First-principles data

Compound	Space group	System	Theory	Remark	Result
Mo1 N2	P-6m2, No. 187	at a pressure of 5 GPa	r²SCAN	-	computed minimum direct energy gap 1.352 eV
Pb1 S5 Sr4	I4/mmm, No. 139	-	HSE06	-	computed energy band gap 2.02 eV
Ca3 Mg1 O1	Pm-3m, No. 221	-	r²SCAN	-	mean atomic volume 24.4 Å³/atom
Ag1 Al3 Si2 Y3	P-62m, No. 189	-	HSE06	without LO-TO splitting	ω_max(Γ) 301 1/cm
ordered ScSe0.5S0.5	P63/mmc, No. 194	-	PET-OMat-S (machine-learned potential)	without LO-TO splitting	ω_max(Γ) 350 1/cm
Cu1 Sn1 Y1	P4/nmm, No. 129	-	HISS+SOC	-	electronic DOS in a window of about ±0.2 eV centered on the Fermi energy 0.202 states/eV per atom
Cu1 Rh2	P-3m1, No. 164	in the IrRh2 lattice	PBEsol	-	bulk resistivity at room temperature 8.3 μΩ cm
α-VIr	-	+1.2% [010] uniaxial strain	HSE06	-	lowest optical phonon frequency at Γ (imaginary shown as negative) 128.0 1/cm